First-principles data

* Y2ZnS4 (Pnma): r2SCAN rms displacement u_rms of Y along [100] at T = 298 K 0.096 Å, Y rms displacement from equilibrium along b, ⟨u_b²⟩^(1/2), at 298 K 0.092 Å, root mean square atomic displacement (Y, ∥ c, 298 K) 0.099 Å, rms displacement u_rms of Zn along [100] at T = 298 K 0.123 Å, Zn rms displacement from equilibrium along b, ⟨u_b²⟩^(1/2), at 298 K 0.122 Å, root mean square atomic displacement (Zn, ∥ c, 298 K) 0.088 Å
* argyrodite Li6O(PO4)Cl: r2SCAN shortest P–O bond length 1.54 Å, shortest Li–O bond length 1.92 Å, shortest Li–Cl bond length 2.90 Å
* θ-AlF3: r2SCAN formation enthalpy -3.85 eV atom⁻¹; vs experiment: AlF3 (R-3c): formation enthalpy -1491 kJ/mol (298 K)
* AsPO5 (P212121), temp. 600 K: r2SCAN κ_L along a 7.0 W m⁻¹ K⁻¹, b-direction phonon thermal conductivity k_ph 2.6 W m⁻¹ K⁻¹, lattice thermal conductivity along the c axis 3.7 W m⁻¹ K⁻¹
* CdInSbTe (R3m), valence-band holes: HSE06+SOC 300 K Seebeck coefficient when doped to 1e+18 carriers per cubic centimeter 327 uV/K, 300 K Seebeck coefficient when doped to 1e+19 carriers per cubic centimeter 166 uV/K, 300 K Seebeck coefficient when doped to 1e+20 carriers per cubic centimeter 79 uV/K
* Ba2MoO5 (Pna21): r2SCAN (remark: signs depend on the cell's orientation) piezoelectric strain constant d15 10.9 pC/N, piezoelectric strain constant d24 1.7 pC/N, piezoelectric strain constant d31 18.2 pC/N, piezoelectric strain constant d32 -15.6 pC/N, piezoelectric strain constant d33 27.6 pC/N
* Cu3(SeO3)2F2 (C2/m): r2SCAN+rVV10 mean phonon frequency ⟨ω⟩ for Cu atoms 202 cm^-1, mean phonon frequency ⟨ω⟩ for Se atoms 248 cm^-1, mean phonon frequency ⟨ω⟩ for O atoms 452 cm^-1, mean phonon frequency ⟨ω⟩ for F atoms 213 cm^-1
* In2TeSe4 (I4/m), holes: HSE06+SOC 900 K Seebeck coefficient when doped to 1e+18 carriers per cubic centimeter 809 uV/K, 900 K Seebeck coefficient when doped to 1e+19 carriers per cubic centimeter 611 uV/K, 900 K Seebeck coefficient when doped to 1e+20 carriers per cubic centimeter 413 uV/K, 900 K Seebeck coefficient when doped to 1e+21 carriers per cubic centimeter 214 uV/K